## clean TiN(100), inhibitor layer of butyl(dimethylamino)dimethylsilane (bound by SiMe2(nBu)(NMe2) → SiC8H20N* + ½ H2), surface cell area 1.78 nm²
RPBE//r2SCAN+rVV10 results
remark: r2SCAN+rVV10 missed its lab check on layers' densities and losses; this layer may not form
saturation coverage, until sites run out or further molecules gain over 0.5 eV less than the first: 1.1 molecules per nm²

## clean Cu(111) surface, inhibitor layer of 1,2-ethanedithiol (bound by ethanedithiol → C2H5S2* + ½ H2), surface cell area 1.48 nm²
optB88-vdW//r2SCAN+rVV10 results
remark: r2SCAN+rVV10 missed its lab check on layers' densities and losses
saturation coverage, until sites run out or further molecules gain over 1.2 eV less than the first: 6.1 molecules per nm²